Calculated properties

| crystal | space group | theory | mean distance from the Al site to its 2 nearest neighbours [Å] |
|---|---|---|---|
| Al3SiCP2N | Pm | DFT (r2SCAN) | 1.961 |